Calculated properties

Q: What does PBEsol give for Zr substituting for Ti in L12 Ir$_3$Ti in Pm$\bar{3}$m (1-in-8 replacement)?
A: The substitution energy is 0.1 eV.

Q: What does HSE06 give for Rh substituting for Pt in tetragonal Al$_3$CuNi$_3$Pt in P4mm (1-in-4 replacement) (remark: doubtful: it includes the strain energy of another functional's geometry)?
A: The substitution energy is 0.1 eV.

Task: estimate the PBEsol result for Te substituting for I (site 1 of 2) in rhombohedral Sr$_2$KRbI$_6$ in R3 (1-in-18 replacement).
Answer: substitution energy 2.6 eV

Task: estimate the HSE06 result for Pb substituting for Au in Ca2AuAg in Fm-3m (1 in 8) (remark: doubtful).
Answer: substitution energy 0.0 eV